Calculated properties

1. hexagonal uranium gold silicide UAuSi (P-6m2, No. 187), 197Au Mössbauer spectrum: DFT (r2SCAN) quadrupole splitting (Au) 2.67 mm/s, field gradient Vzz (Au) 25.1 ×10²¹ V/m², field gradient's asymmetry (Au) 0.10
2. monoclinic Sr4NiAu intermetallic (C2/c, No. 15), 197Au Mössbauer spectrum: DFT (r2SCAN) quadrupole splitting (Au) 0.89 mm/s, field gradient Vzz (Au) 8.34 ×10²¹ V/m², field gradient's asymmetry (Au) 0.12
3. rhombohedral La6RuIr2Au intermetallic (R3, No. 146), 197Au Mössbauer spectrum: DFT (r2SCAN) quadrupole splitting (Au) -1.29 mm/s, field gradient Vzz (Au) -12.2 ×10²¹ V/m², field gradient's asymmetry (Au) 0.00
4. La2Ir3Al (R-3m), 193Ir Mössbauer spectrum: DFT (r2SCAN) quadrupole splitting (Ir) 5.27 mm/s, field gradient Vzz (Ir) 32.5 ×10²¹ V/m², field gradient's asymmetry (Ir) 0.56
5. orthorhombic yttrium gold arsenide Y2AuAs (Cmcm, No. 63), 197Au Mössbauer spectrum: DFT (r2SCAN) quadrupole splitting (Au) -4.14 mm/s, field gradient Vzz (Au) -38.7 ×10²¹ V/m², field gradient's asymmetry (Au) 0.21
6. triclinic CsIrHF6 (P1, No. 1), 193Ir Mössbauer spectrum: DFT (r2SCAN) quadrupole splitting (Ir) -4.98 mm/s, field gradient Vzz (Ir) -30.0 ×10²¹ V/m², field gradient's asymmetry (Ir) 0.69
7. triclinic Cu7Ag2Au2 intermetallic (P-1, No. 2), 197Au Mössbauer spectrum: DFT (r2SCAN) quadrupole splitting (Au) -1.27 mm/s, field gradient Vzz (Au) -11.1 ×10²¹ V/m², field gradient's asymmetry (Au) 0.67
8. tetragonal Ti5Pt4Au intermetallic (P4/mmm, No. 123), 197Au Mössbauer spectrum: DFT (r2SCAN) quadrupole splitting (Au) -1.89 mm/s, field gradient Vzz (Au) -17.8 ×10²¹ V/m², field gradient's asymmetry (Au) 0.00
9. tetragonal Li4RhIrGa2 intermetallic (P-4m2, No. 115), 193Ir Mössbauer spectrum: DFT (r2SCAN) quadrupole splitting (Ir) -0.07 mm/s, field gradient Vzz (Ir) -0.48 ×10²¹ V/m², field gradient's asymmetry (Ir) 0.00
10. tetragonal sodium gold fluoride NaAuF4 (I4/mcm, No. 140), 197Au Mössbauer spectrum: DFT (r2SCAN) quadrupole splitting (Au) -2.50 mm/s, field gradient Vzz (Au) -23.6 ×10²¹ V/m², field gradient's asymmetry (Au) 0.03
11. cubic V6AuGa intermetallic (Pm-3, No. 200), 197Au Mössbauer spectrum: DFT (r2SCAN) quadrupole splitting (Au) 0.42 mm/s, field gradient Vzz (Au) 3.93 ×10²¹ V/m², field gradient's asymmetry (Au) 0.00
12. CaScAu2Ga2 (P-3m1), 197Au Mössbauer spectrum: DFT (r2SCAN) quadrupole splitting (Au) 3.49 mm/s, field gradient Vzz (Au) 32.9 ×10²¹ V/m², field gradient's asymmetry (Au) 0.00
13. trigonal ordered Ba0.5Ca0.5AuIn (P-3m1, No. 164), 197Au Mössbauer spectrum: DFT (r2SCAN) quadrupole splitting (Au) 2.19 mm/s, field gradient Vzz (Au) 20.7 ×10²¹ V/m², field gradient's asymmetry (Au) 0.00
14. tetragonal barium iridium platinum nitride Ba2IrPtN (P4/mmm, No. 123), 193Ir Mössbauer spectrum: r2SCAN+rVV10 quadrupole splitting (Ir) -10.50 mm/s, field gradient Vzz (Ir) -68.1 ×10²¹ V/m², field gradient's asymmetry (Ir) 0.00
15. monoclinic La4AuAsSe2 (P2/m, No. 10), 197Au Mössbauer spectrum: r2SCAN+rVV10 quadrupole splitting (Au) -1.44 mm/s, field gradient Vzz (Au) -11.9 ×10²¹ V/m², field gradient's asymmetry (Au) 0.94
16. IrCuCdH6 (C2), 193Ir Mössbauer spectrum: DFT (r2SCAN) quadrupole splitting (Ir) 2.59 mm/s, field gradient Vzz (Ir) 16.7 ×10²¹ V/m², field gradient's asymmetry (Ir) 0.14
17. tetragonal Y2Pt5Cu2Au intermetallic (P4/mbm, No. 127), 197Au Mössbauer spectrum: DFT (r2SCAN) quadrupole splitting (Au) -1.31 mm/s, field gradient Vzz (Au) -12.3 ×10²¹ V/m², field gradient's asymmetry (Au) 0.00
18. tetragonal sodium strontium iridium oxide Na2SrIrO4 (I-4m2, No. 119), 193Ir Mössbauer spectrum: DFT (r2SCAN) quadrupole splitting (Ir) 8.68 mm/s, field gradient Vzz (Ir) 56.3 ×10²¹ V/m², field gradient's asymmetry (Ir) 0.00
19. monoclinic silver gold fluoride Ag5AuF4 (Cm, No. 8), 197Au Mössbauer spectrum: DFT (r2SCAN) quadrupole splitting (Au) 2.09 mm/s, field gradient Vzz (Au) 19.2 ×10²¹ V/m², field gradient's asymmetry (Au) 0.37
20. tetragonal NiCu2Au intermetallic (I4/mmm, No. 139), 197Au Mössbauer spectrum: DFT (r2SCAN) quadrupole splitting (Au) 0.58 mm/s, field gradient Vzz (Au) 5.48 ×10²¹ V/m², field gradient's asymmetry (Au) 0.00
21. tetragonal BaIrZn2Sn intermetallic (P4/mmm, No. 123), 193Ir Mössbauer spectrum: DFT (r2SCAN) quadrupole splitting (Ir) 1.13 mm/s, field gradient Vzz (Ir) 7.35 ×10²¹ V/m², field gradient's asymmetry (Ir) 0.00
22. cubic copper iridium oxide Cu3Ir4O12 (Im-3, No. 204), 193Ir Mössbauer spectrum: DFT (r2SCAN) quadrupole splitting (Ir) 1.70 mm/s, field gradient Vzz (Ir) 11.0 ×10²¹ V/m², field gradient's asymmetry (Ir) 0.00
23. tetragonal yttrium scandium gold nitride Y2ScAuN (P4/mmm, No. 123), 197Au Mössbauer spectrum: DFT (r2SCAN) quadrupole splitting (Au) 2.84 mm/s, field gradient Vzz (Au) 26.8 ×10²¹ V/m², field gradient's asymmetry (Au) 0.00
24. tetragonal lanthanum iridium phosphide LaIrP (I4_1md, No. 109), 193Ir Mössbauer spectrum: DFT (r2SCAN) quadrupole splitting (Ir) 6.80 mm/s, field gradient Vzz (Ir) 43.8 ×10²¹ V/m², field gradient's asymmetry (Ir) 0.20